First-principles data

Task: estimate the DFT-r2SCAN result for a Zn atom (bonded to 4 O; 3.95 Å from the defect) at interstitial H (charge +1; as a hydroxyl; nearest metals Ga at 2.4 Å, In at 2.6 Å, Ga at 2.8 Å, Ga at 2.9 Å and Zn at 3.0 Å) in amorphous InGaZnO4 (remark: such values missed their lab check; a learned potential made the glass; includes a lasting rearrangement of the glass).
Answer: zinc-67 quadrupolar coupling C_Q -22.6 MHz and electric field gradient asymmetry parameter 0.69